Computed values

Zn₃NF₃ [Pm3̄m, No. 221] by TASK → mean electron mass 0.32 electron masses
SrTaNO2 [P4mm] by SCAN → mean electron mass 0.51 electron masses
Sc2NbVO7 [Cm] by PBEsol → mean electron mass 1.01 electron masses
BaPdO₃ [P6₃/mmc, No. 194] by LAK → mean electron mass 1.09 electron masses
Sc₃In₂N₅ [R3̄m, No. 166] by PBEsol → mean electron mass 0.60 electron masses
HfSnPtSeS₅ [P1, No. 1] by r2SCAN+rVV10 (remark: doubtful) → mean electron mass 0.85 electron masses
Ca5S4Se [C2/m] by LDA (remark: doubtful) → mean electron mass 0.36 electron masses
Y₅GaN₆ [P2/m, No. 10] by TASK → mean electron mass 0.29 electron masses
Cs3SO4Br [P-43m] by MN15-L → mean electron mass 0.59 electron masses
Cu₂TiBr₆ [R3̄, No. 148] by PBEsol (remark: doubtful) → mean electron mass 1.93 electron masses
ScY₄N₅ [I4/m, No. 87] by TASK (remark: doubtful) → mean electron mass 0.26 electron masses
Ca₂Li₂SeTeF₂ [P4mm, No. 99] by r2SCAN → mean electron mass 0.40 electron masses
Y4AlGaN6 [C2/m] by PBEsol → mean electron mass 0.31 electron masses
Rb₂BaMgSb₂ [P4̄m2, No. 115] by r2SCAN → mean electron mass 0.17 electron masses
In₅GaAsP₃Sb₂ [P1, No. 1] by HSE06 → mean electron mass 0.05 electron masses
La₂SeSCl₂ [Pmn2₁, No. 31] by r2SCAN → mean electron mass 0.76 electron masses
Ca₄Mg₂SSe₅ [C2/m, No. 12] by r2SCAN (remark: doubtful) → mean electron mass 0.43 electron masses
Y2C3N6 [C2/m] by GLLB-SC → mean electron mass 0.94 electron masses
LiAg₂SbS₄ [I4̄, No. 82] by PBEsol+D3(BJ) → mean electron mass 0.20 electron masses
GeSi₄C₅ [I4̄, No. 82] by HLE17 (remark: doubtful) → mean electron mass 0.33 electron masses
CsNaSe [P6̄m2, No. 187] by PBEsol → mean electron mass 0.24 electron masses
Ba₃InO₄F [I4/mcm, No. 140] by PBEsol → mean electron mass 0.44 electron masses
NaLu₂NbO₆ [R3, No. 146] by HSE03+SOC (remark: doubtful) → mean electron mass 2.75 electron masses
InGeS₃ [C2/m, No. 12] by LDA → mean electron mass 0.28 electron masses
CaPbSO₆ [P312, No. 149] by LDA → mean electron mass 0.43 electron masses
InAl₄SbAs₄ [R3m, No. 160] by vdW-DF3-opt1 → mean electron mass 0.07 electron masses
K₆Au₂IBr₃ [C2, No. 5] by r2SCAN+D4 → mean electron mass 0.92 electron masses
MgCd4S5 [I-4m2] by r2SCAN → mean electron mass 0.19 electron masses
CsLi₂TeI [I4mm, No. 107] by PBEsol → mean electron mass 0.43 electron masses
Al₆As₅Sb [C222, No. 21] by TASK (remark: doubtful) → mean electron mass 0.31 electron masses
MgHfF₆ [Fm3̄m, No. 225] by PBEsol → mean electron mass 0.61 electron masses
K₂AgRhH₆ [P3̄m1, No. 164] by PBEsol → mean electron mass 0.63 electron masses